Calculated properties

Calculations on beta-CsH3Si with LDA yield an electron effective mass of 0.96 m0.

Calculations on Hf2N2Se (Immm) with GLLB-SC (remark: doubtful) yield an electron effective mass of 0.52 m0.

With r²SCAN+D4, we obtain for tetragonal Al2MgSe4 (No. 121) an electron effective mass of 0.22 m0.

With PBEsol, we obtain for tetragonal Al4As5B (No. 82) an electron effective mass of 0.32 m0.